Calculated properties

pentatitanium trisilicide [P63/mcm, hexagonal], chlorine interstitial (Cl_{i}), energetically preferred site, Cl with 6 neighboring Ti by r2SCAN (remark: rough, from a coarse k-mesh) => V_rel 9.9 Å³